Computed values

Pb5CdS3Se3 (Pmm2); r2SCAN; a: 4.219 angstrom; unit cell dimension b: 6.036 angstrom; unit cell dimension c: 12.71 angstrom
Zn$_{2}$CoLa$_{6}$ (P-62m, #189), point defect $\mathrm{Ga_{Zn}}$, 1/6 substitution; BEEF-vdW; D(E) averaged from about 0.4 eV below to about 0.4 eV above E$_{F}$: 1.307 states/eV per atom
Zn$_{2}$Pd$_{9}$W (P4/mmm, #123), point defect $\mathrm{Au_{Pd}}$ (site 3 of 4), doped with 5.56% gold; r2SCAN; a: 3.893 angstrom; unit cell dimension c: 11.69 angstrom; ⟨d$_{NN}$⟩ (dopant site, 12-fold coordination): 2.778 angstrom; relative variation of the volume per atom: 0.667 %
NbRb$_{2}$Br$_{2}$I$_{4}$ (C2/m, #12); HSE03 (remark: doubtful: a missing or small moment may come from starting with too little spin, or none); D(E) averaged from about 0.2 eV below to about 0.2 eV above E$_{F}$: 0.479 states/eV per atom
Co4PdNi (P3m1); r2SCAN; lowest zone-center optical phonon frequency (negative if imaginary): 56.96 cm-1
CsCaHF2 (P4/mmm), Ba substituting for Cs, 1 in 8; LDA (remark: doubtful: it includes the strain energy of another functional's geometry); ΔE$_{sub}$: 1.1 eV
Cs3K2AuAs2 (R-3m), (11-20) surface, 8.9 Å film; r2SCAN; E$_{vac}$ − E$_{VBM}$: 2.2 eV
Si$_{4}$GeSn$_{3}$ (P3m1, #156), point defect $\mathrm{In_{Sn}}$ (site 1 of 3), doped with 16.7% indium; r2SCAN; D(E) averaged from about 0.4 eV below to about 0.4 eV above E$_{F}$: 0.144 states/eV per atom
NiCu, (001) film, about 12 Å thick, with Ag for the outermost Cu; mBEEF; theoretical bandgap: 0.0 eV
Ca2LaIr (Pnma), (110) surface, 8.9 Å film; SCAN+rVV10 (remark: doubtful: it includes the strain energy of another functional's geometry); surface energy γ: 0.7 J/m^2
TaHf$_{4}$SSe$_{9}$ (P1, #1), neutral point defect $\mathrm{Ta_{Hf}}$ (site 3 of 4), supercell size: 30 atoms; r2SCAN; D(E) averaged from about 0.4 eV below to about 0.4 eV above E$_{F}$: 0.219 states/eV per atom
Ga$_{6}$Ti$_{10}$N (P-31m, #162), point defect $\mathrm{Bi_{Ti}}$ (site 2 of 3), 1/20 substitution; MACE-MPA-0 (machine-learned potential); ΔE$_{sub}$: 2.4 eV